{"compound": "(100) TiTaGe2Si2 surface", "space_group": "C2", "system": "thickness t = 6.4 Å", "method": "rev-vdW-DF2", "remark": "doubtful: it includes the strain energy of another functional's geometry", "surface energy σ [J m⁻²]": 1.87}
{"compound": "CoIrPt4Ni2Si8", "space_group": "Cm", "method": "DFT (PBE)", "average volume per atom [Å³/atom]": 14.1}
{"compound": "(11-20) InGaS3 surface", "space_group": "R3c", "system": "thickness t = 9.5 Å", "method": "DFT (PBEsol)", "IP [eV]": 6.48}
{"compound": "(001) HfMo2Si6 surface", "space_group": "C222", "system": "thickness t = 13.0 Å", "method": "r2SCAN meta-GGA", "average nearest-neighbor distance [Å]": 2.524, "height difference between the highest and lowest nuclei in the film [Å]": 11.02, "shortest nearest-neighbor distance [Å]": 2.458}
{"compound": "(11-20) AgIn surface", "space_group": "P3m1", "system": "thickness t = 4.7 Å", "method": "DFT-LDA", "remark": "doubtful: it includes the strain energy of another functional's geometry", "surface energy σ [J m⁻²]": 0.76}
{"compound": "WSiC2", "space_group": "P3m1", "system": "substitutional Al impurity at the Si site (site 2 of 3), 1 in every 12 substituted", "method": "r2SCAN+D3(BJ)-ATM", "substitutional energy [eV]": 0.03}
{"compound": "(11-20) Ti2Co2NiSi4 surface", "space_group": "P3m1", "system": "thickness t = 3.7 Å", "method": "DFT (PBEsol)", "surface energy σ [J m⁻²]": 1.89}
{"compound": "GaSe (gallium(II) selenide)", "space_group": "I4/mcm", "method": "HSE06 hybrid DFT", "remark": "doubtful: the step to a band edge, which was taken from another method's bands, may not hold here", "theoretical bandgap [eV]": 0.00, "measured": "GaSe (layered): band gap = 2.05 eV (300 K, direct)"}
{"compound": "YScInN3", "system": "(010)-oriented film, ca. 7 Å thick, in the ordered crystal's own setting, outermost Y sites occupied by Al", "method": "DFT (PBE)", "average nearest-neighbor distance [Å]": 2.177, "vertical distance between the top and bottom atoms [Å]": 4.661, "nearest-neighbour separation between a substitutional atom and the host film [Å]": 1.981}
{"compound": "anatase titania", "system": "substitutional vanadium impurity at the Ti site, doped with 25% vanadium and biaxially strained by +0.75% in the (001) plane", "method": "HSEsol", "theoretical highest occupied to lowest unoccupied eigenvalue gap [eV]": 2.369, "total spin magnetic moment of the cell [Bohr magnetons]": 1, "largest local magnetic moment (spin contribution) [Bohr magnetons]": 0.962}
{"compound": "RuOs3GeSn3", "space_group": "P1", "method": "DFT (PBEsol)", "average distance from Os to its 13 nearest neighbors [Å]": 2.914}
{"compound": "Zn3Sn", "space_group": "Pmmn", "method": "RPBE", "remark": "doubtful: it includes the strain energy of another functional's geometry", "formation energy from the elements [eV per atom]": 0.09}
{"compound": "Hf4CN", "space_group": "Cmmm", "method": "DFT (PBEsol)", "average volume per atom [Å³/atom]": 15.5}
{"compound": "Pb2SnI6", "space_group": "P-3m1", "system": "neutral Sn vacancy defect, 36-atom supercell, elemental reference states", "method": "PBE+D3(BJ)", "energy of formation [eV]": 2.46}
{"compound": "TiMoSe4", "space_group": "P-6m2", "system": "neutral Mo vacancy defect, 24-atom simulation cell", "method": "PBE+D3(BJ)", "average outward breathing displacement of the defect's nearest neighbours [Å]": -0.022, "maximum atomic displacement in the host lattice [Å]": 0.031}
{"compound": "GeBi3SbSe7", "space_group": "P3m1", "system": "neutral Ge-on-Se antisite (site 7 of 7), 36-atom cell, from the pure elements", "method": "rVV10", "energy of formation [eV]": 1.96}
{"compound": "Ba2SrTi3O9", "space_group": "Pm", "system": "substitutional N impurity at the O site (site 1 of 9), N doping level: 11.1%", "method": "WC", "total spin magnetic moment of the cell [Bohr magnetons]": 1, "largest local magnetic moment (spin contribution) [Bohr magnetons]": 0.285}
{"compound": "PdSeO3 (palladium selenite)", "space_group": "P2_1/m", "system": "freestanding sheet, 2 layers thick", "method": "optB88-vdW", "electron affinity (EA) [eV]": 4.31}
{"compound": "ZrSi3O8", "space_group": "Cmmm", "system": "(100) surface, 9.1 Å film", "method": "DFT (PBEsol)", "surface energy σ [J m⁻²]": 1.18}
{"compound": "CuAl6", "space_group": "C2/m", "system": "neutral O in an interstitial position, 28-atom cell, Cu-rich growth conditions", "method": "DFT (PBE)", "energy of formation [eV]": -3.38}
{"compound": "Nb4MnC2S4", "space_group": "P2/m", "method": "DFT (PBEsol)", "a-axis length [Å]": 5.651, "unit-cell parameter b [Å]": 3.260, "lattice parameter c [Å]": 8.499, "β (conventional cell) [°]": 102.6}
{"compound": "B2 ZrRu", "space_group": "Pm-3m", "method": "optB88-vdW", "electronic DOS in a window of about ±0.4 eV centered on the Fermi energy [states/eV per atom]": 0.343}
{"compound": "Zr4PtPd3Si4", "space_group": "Pm", "method": "DFT (PBE)", "a-axis length [Å]": 6.658, "unit-cell parameter b [Å]": 3.909, "lattice parameter c [Å]": 7.646}
{"compound": "NiClI", "space_group": "R3m", "system": "freestanding sheet, 1L", "method": "DFT-LDA", "total magnetic moment per atom [μB/atom]": 0.62}
{"compound": "WMoS2Se2", "space_group": "P3m1", "system": "substitutional Cr impurity at the W site, 1 in every 4 substituted", "method": "SevenNet-l3i5+D3(BJ) (machine-learned potential)", "substitutional energy [eV]": 0.73}
{"compound": "BaAgAs", "space_group": "P63/mmc", "system": "(11-20) surface, 11.4 Å film", "method": "WC", "IP [eV]": 3.23}
{"compound": "(100) FeCoNi surface", "space_group": "I4mm", "system": "thickness t = 3.7 Å", "method": "DFT (PBEsol)", "electronic DOS in a window of about ±0.2 eV centered on the Fermi energy [states/eV per atom]": 1.215, "spin polarisation of the electronic states near the Fermi level [%]": -73.66, "largest local magnetic moment (spin contribution) [Bohr magnetons]": 2.804}
{"compound": "VCoCr2Cl12", "system": "sheet", "method": "DFT-LDA", "work function φ [eV]": 5.93}
{"compound": "PtNi6", "space_group": "C2/m", "method": "MACE-MPA-0 (machine-learned potential)", "lowest optical phonon frequency at Γ (imaginary shown as negative) [cm^-1]": 100.2}
{"compound": "Cs2PdHgI3Cl3", "space_group": "Fmm2", "method": "PW91", "reciprocal of the direction-averaged inverse hole effective mass [m_0]": 0.891}
{"compound": "GeSi9", "space_group": "I-4m2", "method": "DFT (PBEsol)", "a-axis length [Å]": 3.867, "lattice parameter c [Å]": 27.26}
{"compound": "AgP2BiSe6", "space_group": "R-3", "system": "freestanding sheet, 3 layers thick", "method": "HSE06@PBE", "remark": "doubtful", "electron affinity (EA) [eV]": 3.88}